{"compound": "low-cristobalite SiO₂(101) (single-silanol coverage: 4.9 nm⁻²)", "system": "band of the O-H stretch of weakly hydrogen-bonded OH bonded to Hf (one mode per cell) at the reacting site after the step O-Hf(C5H5)(NMe2)(OH)* + H2O → O-Hf(C5H5)(OH)2* + HNMe2 (earlier: HfCp(NMe2)3 binds at O-H and loses NMe2 as HNMe2, then H2O replaces the grafted group's NMe2 with OH, releasing HNMe2), slab model with a cell area of 1.6 nm²", "method": "DFT-PBEsol", "remark": "the product may have lower forms", "d_avg of the bonds involved in the stretching mode [Å]": 0.984}
{"compound": "cubic BN (F-43m) with C on 3.12% of the N sites (2.7×10²¹ cm⁻³)", "system": "periodic array of neutral dopants, at the undoped r2SCAN lattice, site symmetry -43m, no spin-orbit coupling", "method": "HSE06 on r2SCAN geometries", "remark": "not checked against measurements; another form is close in energy, and other methods may prefer it", "E(lowest split CBM level, doped) − E_CBM(undoped) [eV]": 0.083, "spectral weight of the lowest level of the split conduction band edge [%]": 67, "doping-induced energy shift of the second level from the bottom of the split CB edge manifold [eV]": 0.193, "CB-edge spectral weight in the 2nd-lowest split level [%]": 33}
{"compound": "the gas-phase dissociation NbCl5(py) → NbCl5 + pyridine", "system": "py: pyridine", "method": "ωB97M-V//ωB97X-D3(BJ)", "remark": "not checked against measurements", "BDE at 0 K [eV]": 1.15}
{"compound": "hydroxylated α-Al₂O₃(0001) slab carrying 15.3 bridging OH groups per square nanometer of surface", "system": "surface O atom (bonded to H and 2 Al, and to Hf of the adsorbate; donating 2 H bonds to O; level with the adsorbate-free surface's top heavy atom; one of 2 alike) beside the adsorbed product of the step O-H* + Hf(NEtMe)4 → O-Hf(NEtMe)3* + HNEtMe, surface coverage 0.73 nm⁻²", "method": "HSE06 ΔSCF on r2SCAN+rVV10 geometries", "remark": "its lab check passed, but had no case like this; the product may have lower forms", "O 1s binding energy (referenced to the vacuum level of the adsorbate-free surface, calibrated to one measured line) [eV]": 535.65, "oxygen 1s core-electron binding energy shift (ΔCEBE) from the same level in the substrate [eV]": 1.50}
{"compound": "a-Ga-Zn-O (cation ratio Ga:Zn = 2:1)", "system": "Ga atom (bonded to 4 O at 1.84 to 1.89 Å) (the higher in coupling of 2 such), defect-free quenched configuration #5", "method": "LAK on r2SCAN geometries", "remark": "such values missed their lab check; a learned potential made the glass", "⁷¹Ga quadrupole coupling C_Q (eQV_zz/h) [MHz]": -12.6}
{"compound": "clean GaN(10-10)", "system": "surface N atom (bonded to 3 Ga, and to Pt of the adsorbate; 0.1 Å above the adsorbate-free surface's top heavy atom) beside reacted Pt(MeCp)Me3 (split into C8H13Pt (on Ga and N) and CH3 (on Ga)), surface coverage 1.01 nm⁻²", "method": "r2SCAN on r2SCAN+rVV10 geometries", "remark": "other products may be lower", "Bader effective charge of nitrogen in the ground state [e]": -1.48, "Bader charge on core-ionised N, counting the hole's positive charge [e]": -1.29}
{"compound": "H₃PO₄-promoted aqueous hydrolysis of the Si-H bond of the native-oxide-on-silicon model cluster Si(OSiH₃)₂(SiH₃)-H", "system": "associative pathway, 3 additional explicit waters, etchant concentration 1 mol/L", "method": "ωB97M-V/SMD//B3LYP-D4", "remark": "this method missed its lab check; the change with temperature is unreliable", "Δ‡G at 80 °C (greatest increase from the reactants or any preceding local minimum) [kJ mol⁻¹]": 116.0, "per-bond log10 TST rate (rate in s⁻¹) for 1 M etchant at T = 80 °C": -4.3, "Δ‡G at 160 °C (greatest increase from the reactants or any preceding local minimum) [kJ mol⁻¹]": 134.7, "per-bond log10 TST rate (rate in s⁻¹) for 1 M etchant at T = 160 °C": -3.3}
{"compound": "4H-SiC", "space_group": "P63mc", "system": "C on Si's site next to Ti on Si's site, 4H polytype, charge -1, spin 1/2, on the quasi-cubic site of Si and the quasi-cubic site of Si, about C1 symmetry, nucleus: Si with 4 C at 1.84 to 1.90 Å, 3.17 Å from the atom with the most spin", "method": "DD-PBE0 on HSE06 geometries", "∫(ρ↑ − ρ↓) dV over the atom's Voronoi cell [electrons]": 0.008}
{"compound": "clean m-ZrO₂(-111)", "system": "F atom (in F3S; bonded to S, and to Zr of the surface; F-S 1.86 Å, F-surface Zr 2.29 Å) of reacted SF4 (split into F3S (on O and Zr) and F (on Zr)), surface coverage 0.75 nm⁻²", "method": "HSE06 ΔSCF on r2SCAN+rVV10 geometries", "remark": "its lab check passed, but had no case like this; other products may be lower", "F 1s binding energy (referenced to the vacuum level of the adsorbate-free surface, calibrated to one measured line) [eV]": 690.45}
{"compound": "a-Ga-Zn-O (cation ratio Ga:Zn = 1:1)", "system": "Zn atom (bonded to 3 O; 3.72 Å from the defect) at an O vacancy (charge +2; the missing O was bonded to 1 Ga and 2 Zn; nearest metals Ga at 2.3 Å, Zn at 2.4 Å, Zn at 2.9 Å, Ga at 2.9 Å and Ga at 3.1 Å)", "method": "DFT-r2SCAN", "remark": "not checked against measurements; a learned potential made the glass; without the cell's charged background, about 0.2 eV higher per unit of positive charge; with the core hole its sign may differ", "initial-state Zn 1s core-level shift (CLS) from the mean Zn binding energy in the defect-free film [eV]": 0.84, "initial-state contribution to the Zn 1s binding energy shift, referenced to the same atom with no defect present [eV]": 0.21}
{"compound": "monoclinic HfO2", "space_group": "P21/c", "system": "Sr on Hf's site next to interstitial Cu, charge -1, atom: Cu with 5 O at 1.95 to 2.53 Å and 3 Hf at 2.49 to 2.78 Å, part of the defect", "method": "PBEsol ΔSCF on r2SCAN geometries", "remark": "such values missed their lab check, which had only other elements", "Cu 2p core-level shift with respect to Cu_Hf in the -3 charge state [eV]": 2.48}
{"compound": "an O vacancy in a stack of monoclinic HfO2(001) between Ti3AlC(001) electrodes", "system": "4.3 Å from the electrode's outer plane at interface 2, in the monoclinic HfO2, at a site bonded to 4 Hf, 7.5×10¹³ per cm²", "method": "LAK", "remark": "one site in one model; far spins add noise; not checked against measurements", "E_f(EF,electrode) relative to molecular O₂ [eV]": 6.53, "O scavenging energy, site to electrode interstitial (negative if favorable) [eV]": 2.69, "scavenging energy for moving this site's O into an existing C vacancy in the electrode (negative = favourable) [eV]": 1.37, "O transfer energy from this site to the nearer interface (negative = favourable) [eV]": 1.30}
{"compound": "initially bare Al(110), then modified (added F: 1.1 per nm²)", "system": "recoil ejection of AlF from the surface, kick along the outward normal to the group AlF as a whole, which has 7 Al-Al bonds to the surface and whose Al lies 1.68 Å below the highest atom, 0.90 nm² cell at 0 K, one trajectory after a recoil of 2.492 eV", "method": "r2SCAN molecular dynamics", "maximum atomic displacement in the slab as the AlF clears the surface [Å]": 0.19}
{"compound": "surface dissociation step Hf(NH2)F3* + * → Hf(NH)F3* + H* on Hf/N-terminated HfN(100)", "method": "r2SCAN+rVV10//rev-vdW-DF2", "remark": "the same calculation in rev-vdW-DF2 missed its lab check; the barrier may be too low, as DFT didn't follow the whole path", "Ea from the adsorbed reactant [eV]": 0.93}
{"compound": "gaseous Cu(PF3)", "system": "name: (trifluorophosphine)copper", "method": "G0W0@ωB97X-D3(BJ)//ωB97X-D3(BJ)", "remark": "not checked against measurements", "ionisation energy of occupied level 7, counted from the highest, degenerate levels grouped [eV]": 17.1, "ionisation energy of occupied level 8, counted from the highest, degenerate levels grouped [eV]": 18.2, "ionisation energy of occupied level 9, counted from the highest, degenerate levels grouped [eV]": 19.4, "ionisation energy of occupied level 10, counted from the highest, degenerate levels grouped [eV]": 20.2, "ionisation energy of occupied level 11, counted from the highest, degenerate levels grouped [eV]": 23.3, "ionisation energy of occupied level 12, counted from the highest, degenerate levels grouped [eV]": 39.1}
{"compound": "3C-GaP", "system": "Pt substitutional on Ga, using elemental reference phases for the atomic chemical potentials", "method": "DFT-HSE06", "remark": "a hybrid suits this metal reservoir poorly; not checked against measurements", "defect formation energy at mid-gap [eV]": 1.53, "most stable charge state with the Fermi level at midgap [e]": -1, "defect formation energy at the valence band maximum (q = +1) [eV]": 1.35, "defect formation energy at the valence band maximum (q = 0) [eV]": 1.84, "defect formation energy at the valence band maximum (q = -1) [eV]": 2.67, "defect formation energy at the valence band maximum (q = -2) [eV]": 4.23}
{"compound": "gaseous TiH2Cl2", "system": "name: dichlorodihydridotitanium", "method": "G0W0@ωB97X-D3(BJ)//ωB97X-D3(BJ)", "remark": "not checked against measurements", "ionisation energy of occupied level 1, counted from the highest, degenerate levels grouped [eV]": 11.8, "ionisation energy of occupied level 2, counted from the highest, degenerate levels grouped [eV]": 12.1, "ionisation energy of occupied level 3, counted from the highest, degenerate levels grouped [eV]": 12.4, "ionisation energy of occupied level 4, counted from the highest, degenerate levels grouped [eV]": 12.7, "ionisation energy of occupied level 5, counted from the highest, degenerate levels grouped [eV]": 12.9, "ionisation energy of occupied level 6, counted from the highest, degenerate levels grouped [eV]": 13.4}
{"compound": "amorphous mixed oxide of indium, gallium and zinc in the atomic proportions 2:3:1", "system": "O atom (neighbours Ga at 1.88 Å (which has 5 O), Zn at 1.97 Å (4 O), Zn at 2.01 Å (4 O), Ga at 2.06 Å (5 O)), melt-quench model no. 5, without defects, 1 eV smearing, energy calibration from the experimental ZnO peak position", "method": "LAK with a full core hole on r2SCAN geometries", "remark": "such values missed their lab check; a learned potential made the glass", "O K-edge absorption onset at a cross section of 0.25 Mb [eV]": 532.70, "O K-edge XAS centroid (528–548 eV) [eV]": 539.07, "energy of the 1st of 4 peaks in the oxygen K-edge X-ray absorption spectrum [eV]": 534.6, "O K-edge XAS peak position (peak 2 of 4) [eV]": 536.9, "E_peak (O K-edge absorption, peak 3 of 4) [eV]": 540.9, "4th peak energy in O K-XANES (of 4 peaks) [eV]": 546.1}
{"compound": "oxygen diffusing through bulk molybdenum", "method": "RPBE+D4", "remark": "the same calculation in r2SCAN missed its lab check", "ΔE_sub of O relative to the most stable O state there [eV]": 0.48, "ΔE(O_i) relative to the most stable O state there [eV]": 0.00}
{"compound": "V adatom on free-standing h-BN monolayer with one 90°-rotated bond (Stone-Wales defect)", "system": "at the transition state for crossing the sheet", "method": "r2SCAN+rVV10", "remark": "the atom heals the defect", "Δz from the sheet mid-plane (positive upward) [Å]": 1.66, "Bader charge of V [e]": 0.64, "μ_V (Hirshfeld) [Bohr magnetons]": 3.10, "total magnetization [Bohr magnetons]": 3, "shortest V-N distance [Å]": 2.16, "shortest V-B distance [Å]": 2.16}
{"compound": "an extra Ni atom in amorphous Y2Si2O7", "system": "charge 0, mean over cells' lowest sites", "method": "r2SCAN+rVV10 on r2SCAN geometries", "remark": "not checked against measurements; a learned potential made the glass; the glass settled further in some cells", "formation energy in the Ni-rich limit (bulk Ni reference) [eV]": 1.90, "formation energy with μ_Ni set to the energy of an isolated Ni atom [eV]": -2.95}
{"compound": "one adsorbed Re atom on an Cu(110) substrate", "method": "r2SCAN+rVV10", "remark": "the adatom is metastable, as it's lower once it enters or rearranges the surface; functionals disagree on its spin", "adatom–Cu bond length (shortest) at the most stable site [Å]": 2.45, "had at the global-minimum site (zero at the clean surface's outermost atom) [Å]": 1.17, "net atomic charge from Bader analysis at the most stable site [e]": 0.02, "adatom local spin magnetic moment, magnitude, by Hirshfeld analysis at the energetically most favorable site [Bohr magnetons]": 2.94}
{"compound": "AlH(CH₃)₂ adsorbed on Al/Cu-terminated η2-CuAl(001) (axes b < c < a)", "method": "detailed balance with unit sticking on r2SCAN+rVV10//rev-vdW-DF2", "remark": "the same calculation in rev-vdW-DF2 missed its lab check on binding energies", "log10 k_des(200 °C) in s⁻¹": -2.7, "log10 k_des(300 °C) in s⁻¹": 0.9, "log10 k_des(400 °C) in s⁻¹": 3.4}
{"compound": "clean GaAs(110)", "system": "reaction PH3(g) → PH2* + H* (dissociative adsorption; PH2 goes to the Ga atom and H to the As atom) at two top atoms that face each other across a trough (bare Ga and bare As), 1.35 nm² cell", "method": "ωB97M-V//r2SCAN+rVV10", "remark": "r2SCAN+rVV10 missed its lab check on barriers", "activation energy from the adsorbed state [eV]": 0.92, "transition-state energy relative to the separated reactants [eV]": 0.14, "reverse barrier [eV]": 0.37}